PBEsol predicts that a (100) film of Mg4ZnO5 (about 13 Å thick ({211} on the underlying cubic axes), with Sn for the outermost Mg) has a theoretical smallest valence-to-conduction band gap at the same k-point of 1.161 eV. PBEsol gives a neutral N-on-C antisite in Si2CN4 [Aea2] (28-atom cell) a theoretical largest gap near EF of 1.235 eV and a theoretical highest occupied to lowest unoccupied eigenvalue gap of 0.770 eV. Experiment gives bulk Si (diamond, Fd-3m) a smallest direct gap of 3.45 eV (single crystal, onset of direct transitions). HSE06 gives c-elemental silicon(001) surface (12.2 Å film with H-terminated surfaces) a theoretical smallest valence-to-conduction band gap at the same k-point of 1.756 eV. LDA predicts that the (11-20) surface of Y3C2Br [P-3m1] (7.2 Å film) has a conduction band minimum below the vacuum level of 2.4 eV. r2SCAN predicts that WSO₂ [No. 123] (remark: doubtful: the cell and its end members may not have kept one structure) has a ΔH_mix relative to WO₃ (Pm-3m) and WS₃ (Pm-3m) of 5.727 meV per atom. PBE gives Au₂Ge₂Te₅(11-20) surface [No. 164] (slab thickness = 6.3 Å) (remark: doubtful) a DOS within ~0.2 eV of EF of 0.381 states/eV per atom. PBE gives a (010)-oriented surface of tantalum niobium oxide TaNbO₅ [No. 11] (slab thickness = 3.8 Å) a theoretical band gap of 2.7 eV. PBE gives Se substituting for F in PbFCl [Pmmn] (under -2% of biaxial strain in the (100) plane, 1 in 8) a total magnetization of the cell of 0.932 Bohr magnetons and a largest local magnetic moment (spin contribution) of 0.424 Bohr magnetons. PET-MAD-S 1.6 (machine-learned potential) gives ordered In₀.₅Al₀.₅BP₂ [No. 38] a volume of 17 A^3/atom. Experimentally, MgO (Fm-3m) has a band gap of 8.0 eV (NaCl type). PBEsol gives rocksalt magnesium monoxide a theoretical band gap of 4.7 eV. PBE gives the V_{Ti}⁰ defect in barium titanium platinum oxide Ba₄Ti₂PtO₁₀ [No. 64] (34-site supercell) an average nearest-neighbor outward relaxation at the defect site of 0.199 angstrom and a largest displacement of a host atom of 0.615 angstrom. r2SCAN predicts that Al₂B₄PN₅ [No. 21] (remark: doubtful) has a conduction-band effective mass of 0.39 m_0. PW91 predicts that indium monobismuthide(001) surface [No. 129] (slab thickness = 4.9 Å) has a work function Φ of 4.5 eV. SevenNet-0 (machine-learned potential) gives a neutral Ga-on-Al antisite (site 1 of 3) in GaAl3O6 [R3] (40-atom cell, from the pure elements) a defect formation enthalpy ΔHf of 3.0 eV. Measurements on bulk CuInSe2 (I-42d) find a band gap of 1.01 eV. LDA predicts that α-copper indium selenide(110) surface (slab thickness = 4.1 Å) has a theoretical band gap of 1.4 eV. PBE gives GaAl₅PSb₅ [No. 6] a conduction-band effective mass of 0.11 m_0. r2SCAN gives SnGe₇Si₄ [No. 156] a theoretical highest occupied to lowest unoccupied eigenvalue gap of 0.040 eV. PBE+D3 predicts that antifluorite dilithium selenide(111) surface [No. 225] (slab thickness = 10.3 Å) has a conduction band minimum below the vacuum level of 1.3 eV. r2SCAN gives Sn substituting for Ga (site 1 of 3) in Ga3AlO6 [R3] (1 in 12) a unit-cell parameter a of 4.982 angstrom, a lattice parameter c of 13.42 angstrom, a mean dopant–neighbour distance over the 6 closest atoms of 2.148 angstrom and a per-atom volume change ΔV/V0 of 2.891 %. rSCAN gives wurtzite aluminum monophosphide(10-10) surface [No. 186] (slab thickness = 16.7 Å) (remark: doubtful: it includes the strain energy of another functional's geometry) a surface energy γ of 0.9 J m⁻². PBEsol predicts that the Ru_{Ni} defect in cobalt nickel silicide CoNi₃Si₈ [No. 221] (1-in-12 replacement) has a unit-cell parameter a of 5.372 angstrom, a mean dopant–neighbour distance over the 8 closest atoms of 2.393 angstrom and a per-atom volume change ΔV/V0 of 0.894 %. When HfSi (Pnma) is measured, the formation enthalpy is -34 kcal/mol, or -0.737 eV/atom (298 K, listed as formation energy). PBEsol gives FeB-type HfSi [Pnma] an enthalpy of formation of -0.9 eV atom⁻¹. LDA gives a (11-20)-oriented surface of Au-Ag compound AuAg₃ [No. 166] (slab thickness = 7.2 Å) (remark: doubtful) a DOS within ~0.2 eV of EF of 0.315 states/eV per atom. PBEsol predicts that beta-zirconium monosilicide(010) surface (slab thickness = 14.8 Å) has a work function Φ of 3.3 eV.